WMoTeSeS2 (space group No. 156), at 600 K; r²SCAN+rVV10 (remark: metallic, and in good metals electrons carry most of the heat; the lattice part leaves out scattering by electrons, so may be too high); phonon thermal conductivity along the a axis: 30 W m-1 K-1; b-axis lattice thermal conductivity: 30 W m-1 K-1; lattice thermal conductivity along [001]: 0.38 W m-1 K-1
Ca2ZnSnO5 (space group No. 36), at 600 K; r2SCAN; phonon thermal conductivity along the a axis: 3.7 W m-1 K-1; b-axis lattice thermal conductivity: 1.7 W m-1 K-1; lattice thermal conductivity along [001]: 1.4 W m-1 K-1
MgMnIn4S8 (space group No. 160), at 300 K; r2SCAN; phonon thermal conductivity along the a axis: 5.1 W m-1 K-1; b-axis lattice thermal conductivity: 5.1 W m-1 K-1; lattice thermal conductivity along [001]: 5.3 W m-1 K-1
Ca2Mg2As2O (space group No. 139), at 300 K; r2SCAN; phonon thermal conductivity along the a axis: 9.2 W m-1 K-1; b-axis lattice thermal conductivity: 9.2 W m-1 K-1; lattice thermal conductivity along [001]: 4.6 W m-1 K-1